{"formula": "orthorhombic ordered Rb0.75K0.25Na0.5Li0.5Te", "sg": "Fmm2, #42", "xc": "r²SCAN", "mean electron mass [electron masses]": 0.25}
{"formula": "monoclinic ordered Hf0.25Zr0.75O2", "sg": "Pm, #6", "xc": "PBEsol", "mean electron mass [electron masses]": 0.97}
{"formula": "monoclinic CdZnMg4O6", "sg": "C2, #5", "xc": "PBEsol", "mean electron mass [electron masses]": 0.27}
{"formula": "tetragonal ordered AuBr0.5I0.5", "sg": "P42cm, #101", "case": "free-standing 2D crystal, 4 layers", "xc": "r²SCAN", "mean electron mass [electron masses]": 1.08}